Computed values

| crystal | symmetry | system | method | remark | result | measured |
|---|---|---|---|---|---|---|
| PbZnS$_2$ | R$\bar{3}$m, #166 | -3% biaxial strain parallel to (0001) | rev-vdW-DF2 | - | V/N 25 Å3/atom | - |
| CaNi5 | P6/mmm | - | LAK | - | net magnetization 0.4 Bohr magnetons per atom | - |
| PtNi$_3$Si$_4$ | R3, #146 | - | DFT-PBE | - | V/N 12 Å3/atom | - |
| MnFeAu2 | Pmmm | - | DFT-PBE | doubtful: it includes the strain energy of another functional's geometry | enthalpy of formation 0.1 eV atom⁻¹ | - |
| WMoN | Imma | +4.5% shear strain between [100] and [001] | DFT (LDA) | - | near-Fermi-level density of states (DOS, window half-width ≈ 0.2 eV) 0.509 states/eV per atom | - |
| Re$_2$Si | I4/mmm, #139 | - | PET-OMAD-S (machine-learned potential) | - | V/N 13 Å3/atom | - |
| IrCo$_6$ | Cmcm, #63 | - | DFT-PBE | doubtful: it includes the strain energy of another functional's geometry | enthalpy of formation 0.3 eV atom⁻¹ | - |
| wurtzite GaAs | P63mc | -3% biaxial strain in the (0001) plane | Tersoff (force field) | - | softest optical mode frequency at q = 0 (negative if unstable) 85.66 cm^-1 | - |
| rhombohedral bismuth | R$\bar{3}$m, #166 | under 1.5 GPa | DFT-PBE | without LO-TO splitting | highest-frequency Γ mode without LO–TO splitting 99 cm^-1 | Bi (rhombohedral, R-3m) at ambient pressure: highest zone-centre phonon = 90 cm⁻¹ (single crystal, 300 K, Raman scattering) |
| NiCu2Al | F-43m | - | EAM (force field) | - | bulk modulus K 110 GPa | - |
| Nb$_2$CSi | R$\bar{3}$m, #166 | - | PET-OMat-S (machine-learned potential) | - | enthalpy of formation -0.4 eV atom⁻¹ | - |
| Ga$_6$PAs$_5$ | Cm, #8 | -2.25% biaxial strain parallel to (001) | MACE-MPA-0+D3(BJ) (machine-learned potential) | - | V/N 22 Å3/atom | - |